DFT results

Ba4MnO8Ta (space group Cmmm, No. 65) was studied in r²SCAN, where its theoretical k-mesh bandgap (can be wider than the actual bandgap, values under 0.1 eV given as 0) equals 0.98 eV.

Within PBEsol+D3, Br3ClLi4 (space group Pm-3m, No. 221) is found to have a heat of formation of -1.84 eV atom⁻¹.

In3O6Sc (space group R3, No. 146) ((0001) biaxial strain, ε = +3%) was studied in GGA-PBEsol, where its cell volume per atom equals 12.9 A^3/atom.

O8Si3Ti (space group P-4m2, No. 115) was studied in rigid-ion Morse (force field), where its cell volume per atom equals 18.5 A^3/atom.

TiSi (space group Cmmm) (+1.5% biaxial strain in the (001) plane) was studied in GGA-PBE, where its cell volume per atom equals 14.8 A^3/atom.

Within GGA-PBEsol, Fe3Pt2 (space group I4/mmm) is found to have a cell volume per atom of 13.1 A^3/atom.

Within GGA-PBEsol, O7Sc2Sn2 (space group Fd-3m, No. 227) (at p = 6 GPa) is found to have a lattice parameter a of 9.982 Å, a crystal density of 5.868 g/cm3, an avg. NN distance rNN of 2.058 Å, a min. O–1NN distance of 2.019 Å, a first-shell O bond distance (max.) of 2.161 Å and a ΔV/V of -2.977 %.

Within PET-MAD-S 1.6 (machine-learned potential), As6Ga7P (space group R3, No. 146) is found to have a cell volume per atom of 22.4 A^3/atom.